DFT results

Crystal, Case, Method, Remark, Result
Ga at the coincidence heterointerface formed by Ta-terminated trigonal Ta2N(0001) and Cu(111), "1 solute per 0.72 nm², 13:9 surface unit cell match, twist angle 13.9°, Ta2N strain -1.2% and -1.2%", r2SCAN, "not checked against measurements; an idealized interface, with no sites tried inside the Ta2N; the conductor would break within itself first", "E_seg,FS (solute, bulk Cu substitutional site to Cu fracture surface, negative if bound) -0.46 eV"
Li at the Σ3 symmetric tilt boundary with (111) boundary plane and [1-10] tilt axis in fcc Cu, solute concentration at the boundary of 1 atom/0.66 nm², r2SCAN, not checked against measurements, "ΔE_seg,FS from substitutional bulk Cu, solute in as-cleaved position, negative if bound -0.38 eV"
Mn at the coincidence interface of Cu(111) with two sheets of 2H-MoS2, "1 solute per 1.04 nm², 19:12 surface unit cell match, twist angle 6.6°, MoS2 strain -0.2% and -0.2%", r2SCAN+rVV10, "not checked against measurements; an idealized interface, with no sites tried inside the MoS2; includes a transfer of charge that parted faces wouldn't have", "free-surface segregation energy, solute on the MoS2 fracture surface, referenced to a substitutional site in bulk copper (negative if bound) 2.28 eV"
Mo at the coincidence interface of Cu(111) with N-terminated TiN(111), "one solute atom per 0.66 nm², matched at 4:3 surface cells, rotated by 30°, TiN strained by -2.4% and -2.4%", r2SCAN, "not checked against measurements; an idealized interface, with no sites tried inside the TiN; the two sides sheared, so it depends on the coverage", "free-surface segregation energy, solute on the TiN fracture surface, referenced to a substitutional site in bulk copper (negative if bound) -2.68 eV"